Crystal & Symmetry & Functional & Result \\
\hline
CrHf$_2$S$_4$ & C2/m, no. 12 & DFT (r2SCAN) & calculated band gap E$_g$ 0.00 eV \\
Ba$_3$SrMg$_2$Si$_4$O$_{14}$ & Cm, no. 8 & DFT (r2SCAN) & bulk modulus 91 GPa \\